A Ga atom (in C2H6Ga; bonded to 2 C, and to F of the surface) of reacted GaMe3 (split into C2H6Ga (on F) and CH3 (on Al)) on amorphous Al₂O₃ surface with F at an areal density of 7.2 atoms/nm² (coverage 0.90 per nm²) was studied in r²SCAN ΔSCF on r²SCAN+rVV10 geometries (remark: not checked against measurements; one small patch, and a learned potential made the glass; the surface is metastable, as it has a lower form; other products may be lower), where its shift in gallium 2p3/2 core-electron binding energy (ΔCEBE) from Ga bonded to 3 C in the free Ga(CH₃)₃ molecule equals 2.39 eV, its initial-state part of the Ga 2p3/2 shift (relative to Ga bonded to 3 C in gaseous GaMe3) equals 2.84 eV and its final-state (screening) part of the Ga 2p3/2 shift (relative to Ga bonded to 3 C in gaseous GaMe3) equals -0.45 eV. Within HSE06 ΔSCF on r²SCAN+rVV10 geometries, a surface Ga atom (bonded to 4 O, and to O of the adsorbate; 2.7 Å below the adsorbate-free surface's top heavy atom) beside the adsorbed product of the step O-MoO2Cl* + H2O → O-MoO2(OH)* + HCl (earlier: MoO2Cl2 binds at O-H and loses Cl as HCl) on amorphous InGaZnO₄ with 6.9 OH groups/nm² (coverage 0.86 per nm²) (remark: its lab check passed, but had no case like this; one small patch, and a learned potential made the glass; the surface is metastable, as it has a lower form; the product may have lower forms) is found to have a Ga 2p3/2 BE shift from the substrate signal of 0.44 eV. Within PBEsol ΔSCF on r²SCAN+rVV10 geometries, a surface Ga atom (bonded to 3 N, and to S of the adsorbate; 0.1 Å above the adsorbate-free surface's top heavy atom) beside reacted EtSH (split into C2H5S (on Ga) and H (on N)) on bare (101̄0) face of GaN (coverage 1.01 per nm²) (remark: its lab check passed, but had no case like this; other products may be lower) is found to have a Ga 2p3/2 BE shift from the substrate signal of 0.25 eV. A Ga atom (in C4H10Ga; bonded to 2 C, and to F of the surface) of reacted GaEt3 (split into C4H10FGa (with F from the slab, with no bond to the surface) and C2H5 (on Si)) on 2×1-reconstructed Si(100) slab with both atoms of every dimer singly F-terminated (coverage 0.85 per nm²) was studied in PBEsol ΔSCF on r²SCAN+rVV10 geometries (remark: not checked against measurements; other products may be lower), where its core-level Ga 2p3/2 binding-energy shift (relative to Ga bonded to 3 C in gaseous GaEt3) equals 0.69 eV. Within HSE06 ΔSCF on r²SCAN+rVV10 geometries, a Ga atom (in C2H6GaO; bonded to O and C, and to 2 O of the surface) of the adsorbed product of the step O-GaEt2* + H2O → O-GaEt(OH)* + C2H6 (earlier: GaEt3 binds at O-H and loses Et as C2H6) on (101)-oriented α-cristobalite SiO₂ with a single-silanol surface concentration of 4.9 × 10¹⁴ cm⁻² (coverage 0.61 per nm²) (remark: not checked against measurements; the product may have lower forms) is found to have a core-level Ga 2p3/2 binding-energy shift (relative to Ga bonded to 3 C in gaseous GaEt3) of 0.83 eV. A Ga atom (in C2H6Ga; bonded to 2 C, and to 3 Ru of the surface) of the adsorbed product of the step GaMe3 → GaMe2* + Me* on clean Ru(0001) (coverage 0.99 per nm²) was studied in r²SCAN ΔSCF on r²SCAN+rVV10 geometries (remark: not checked against measurements; the product may have lower forms), where its core-level Ga 2p3/2 binding-energy shift (relative to Ga bonded to 3 C in gaseous GaMe3, after adding the adsorbate-free surface's work function) equals -2.07 eV, its initial-state part of the Ga 2p3/2 shift (relative to Ga bonded to 3 C in gaseous GaMe3, after adding the adsorbate-free surface's work function) equals 1.12 eV and its final-state (screening) part of the Ga 2p3/2 shift (relative to Ga bonded to 3 C in gaseous GaMe3, after adding the adsorbate-free surface's work function) equals -3.19 eV. A surface Ga atom (bonded to 4 O; 0.7 Å below the adsorbate-free surface's top heavy atom) beside reacted EtSH (split into C2H5S (on Ga) and H (on O)) on bare (010) β-Ga₂O₃ (coverage 0.73 per nm²) was studied in r²SCAN ΔSCF on r²SCAN+rVV10 geometries (remark: its lab check passed, but had no case like this; the surface is metastable, as it has a lower form; other products may be lower), where its Ga 2p3/2 BE shift from the substrate signal equals 0.99 eV, its initial-state Ga 2p3/2 chemical shift referenced to the substrate signal equals 0.99 eV and its final-state term of ΔE_B(Ga 2p3/2) relative to the substrate peak equals 0.00 eV. A Ga atom (bonded to 3 C) of intact adsorbed GaMe3 on clean Ir(111) (coverage 0.98 per nm²) was studied in PBEsol ΔSCF on r²SCAN+rVV10 geometries (remark: not checked against measurements; at best metastable, as a reacted form is lower; a charge-transfer final state, so the main line may lie higher), where its core-level Ga 2p3/2 binding-energy shift (relative to Ga bonded to 3 C in gaseous GaMe3, after adding the adsorbate-free surface's work function) equals -0.46 eV. Within r²SCAN ΔSCF on r²SCAN+rVV10 geometries, a Ga atom (bonded to 3 C, and to 3 Mo of the surface) of intact adsorbed GaMe3 on clean Mo(110) (coverage 0.89 per nm²) (remark: not checked against measurements; at best metastable, as a reacted form is lower) is found to have a core-level Ga 2p3/2 binding-energy shift (relative to Ga bonded to 3 C in gaseous GaMe3, after adding the adsorbate-free surface's work function) of -2.36 eV, an initial-state part of the Ga 2p3/2 shift (relative to Ga bonded to 3 C in gaseous GaMe3, after adding the adsorbate-free surface's work function) of 0.77 eV and a final-state (screening) part of the Ga 2p3/2 shift (relative to Ga bonded to 3 C in gaseous GaMe3, after adding the adsorbate-free surface's work function) of -3.13 eV. Within r²SCAN ΔSCF on r²SCAN+rVV10 geometries, a surface Ga atom (bonded to 3 As, and to Cl of the adsorbate; 0.3 Å below the adsorbate-free surface's top heavy atom) beside the adsorbed product of the step HfCl4 → HfCl3* + Cl* on bare (110) face of GaAs (coverage 0.74 per nm²) (remark: its lab check passed, but had no case like this; the product may have lower forms) is found to have a Ga 2p3/2 BE shift from the substrate signal of 0.14 eV, an initial-state Ga 2p3/2 chemical shift referenced to the substrate signal of -0.22 eV and a final-state term of ΔE_B(Ga 2p3/2) relative to the substrate peak of 0.36 eV. A Ga atom (bonded to 3 C, and to N of the surface) of intact adsorbed GaMe3 on non-crystalline Si₃N₄ functionalized with NH₂ at 4.3 groups/nm² and NH at 4.3 groups/nm² (coverage 0.86 per nm²) was studied in r²SCAN ΔSCF on r²SCAN+rVV10 geometries (remark: not checked against measurements; one small patch, and a learned potential made the glass; the surface is metastable, as it has a lower form), where its shift in gallium 2p3/2 core-electron binding energy (ΔCEBE) from Ga bonded to 3 C in the free Ga(CH₃)₃ molecule equals -2.92 eV, its initial-state part of the Ga 2p3/2 shift (relative to Ga bonded to 3 C in gaseous GaMe3) equals -1.66 eV and its final-state (screening) part of the Ga 2p3/2 shift (relative to Ga bonded to 3 C in gaseous GaMe3) equals -1.26 eV. Within r²SCAN ΔSCF on r²SCAN+rVV10 geometries, a Ga atom (in C2H5Ga; bonded to C, and to 2 Ru and 2 Al of the surface) of reacted GaEt3 (split into C2H5Ga (on Al and Ru) and 2 × C2H5 (on Ru)) on bare (110) face of RuAl (coverage 1.00 per nm²) (remark: not checked against measurements; other products may be lower) is found to have a core-level Ga 2p3/2 binding-energy shift (relative to Ga bonded to 3 C in gaseous GaEt3, after adding the adsorbate-free surface's work function) of -2.05 eV, an initial-state part of the Ga 2p3/2 shift (relative to Ga bonded to 3 C in gaseous GaEt3, after adding the adsorbate-free surface's work function) of 1.09 eV and a final-state (screening) part of the Ga 2p3/2 shift (relative to Ga bonded to 3 C in gaseous GaEt3, after adding the adsorbate-free surface's work function) of -3.14 eV.